Computed values

At the DFT-r2SCAN level, the (131) Ca$_{3}$Ba$_{2}$B$_{2}$C$_{3}$N$_{4}$ surface in Fmmm, orthorhombic (remark: may be polar) shows a surface energy per unit area of 0.97 J m-2.
According to r²SCAN+U+rVV10, the (101) Mn$_{13}$Ge$_{2}$I$_{24}$ surface in P-1, triclinic has a surface energy per unit area of 0.19 J m-2.